Computed values

SevenNet-l3i5 (machine-learned potential) gives HgTa₂O₆ (P4₂/mnm) (-3% isotropic strain within the (001) plane) an E(ε) − E(0) of 16.83 meV atom⁻¹ and an average in-plane normal stress (+ tensile, − compressive) of -6.833 GPa.
DFT-r2SCAN predicts that alpha-SrAl₂O₄ (-1% isotropic strain within the (100) plane) has an E(ε) − E(0) of 1.378 meV atom⁻¹ and an average in-plane normal stress (+ tensile, − compressive) of -1.373 GPa.
SevenNet-0 (machine-learned potential) predicts that Y₄CdAuZn₂ (Pmm2) (+2.25% biaxial (100) strain at constant perpendicular cell length) has an E(ε) − E(0) of 10.21 meV atom⁻¹ and an average in-plane normal stress (+ tensile, − compressive) of 2.877 GPa.
rSCAN predicts that GaAlSe2 (I4/mcm) (+1.5% biaxial strain in the (001) plane) has an E(ε) − E(0) of 1.832 meV atom⁻¹ and an average in-plane normal stress (+ tensile, − compressive) of 0.888 GPa.
PET-OMAD-S (machine-learned potential) predicts that Sn5C3Ge2 (P3m1) (+2.25% shear strain between [1-100] and [11-20]) has an E(ε) − E(0) of 1.071 meV atom⁻¹ and a shear stress of 0.737 GPa.
DFT-r2SCAN predicts that B₇N₃P₃As (Imm2) (uniaxially strained by +1.6% along [001]) has an E(ε) − E(0) of 2.974 meV atom⁻¹ and a tension-positive uniaxial stress of 6.654 GPa.
EAM (force field) predicts that ordered Mo₀.₅W₀.₅Pt₂ (C2/m) (+0.8% isotropic strain within the (100) plane) has an E(ε) − E(0) of 1.477 meV atom⁻¹ and an average in-plane normal stress (+ tensile, − compressive) of 1.838 GPa.
TM predicts that MgGeN₂ (R-3m) (uniaxially strained by +1% along [1-100]) has an E(ε) − E(0) of 2.033 meV atom⁻¹ and a tension-positive uniaxial stress of 3.834 GPa.
DFT-PBEsol gives MgTiF₆ (P-31c) (uniaxially strained by -3% along [0001]) an E(ε) − E(0) of 3.363 meV atom⁻¹ and a tension-positive uniaxial stress of -2.818 GPa.
GFN1-xTB (tight binding) gives Ti3TaC2N2 (R-3m) (+0.75% biaxial strain in the (10-10) plane) an E(ε) − E(0) of 1.493 meV atom⁻¹ and an average in-plane normal stress (+ tensile, − compressive) of 3.266 GPa.
DFT-PBEsol gives Ruddlesden-Popper Sr₂SnO₄ (I4/mmm) (uniaxially strained by -3% along [110]) an E(ε) − E(0) of 6.743 meV atom⁻¹ and a tension-positive uniaxial stress of -4.844 GPa.
DFT-PBEsol gives wolframite InNbO₄ (uniaxially strained by -0.8% along [100]) an E(ε) − E(0) of 0.351 meV atom⁻¹ and a tension-positive uniaxial stress of -1.066 GPa.
MACE-MPA-0+D3(BJ) (machine-learned potential) gives tetragonal CsAuBr₃ perovskite (I4/mmm) (-2.4% isotropic strain within the (001) plane) an E(ε) − E(0) of 5.432 meV atom⁻¹ and an average in-plane normal stress (+ tensile, − compressive) of -1.148 GPa.
DFT-PBEsol predicts that scheelite-type KTcO₄ (+0.8% isotropic strain within the (001) plane) has an E(ε) − E(0) of 0.084 meV atom⁻¹ and an average in-plane normal stress (+ tensile, − compressive) of 0.284 GPa.
DFT-r2SCAN gives LaAg2O4 (I41/a) (+1.5% biaxial strain in the (001) plane) an E(ε) − E(0) of 3.071 meV atom⁻¹ and an average in-plane normal stress (+ tensile, − compressive) of 2.592 GPa.
BKS (force field) gives high quartz (SiO₂) (uniaxially strained by -0.8% along [0001]) an E(ε) − E(0) of 0.280 meV atom⁻¹ and a tension-positive uniaxial stress of -0.799 GPa.